Calculated properties

When Co (P63/mmc, no. 194) (hydrostatic tensile loading) is calculated with RPBE (remark: not checked against measurements; in PBEsol an instability sets in before the peak), the first-peak true stress of the perfect crystal under hydrostatic tensile loading is 29.5 GPa and the mean linear strain ε_eng at σ_peak is 14 %.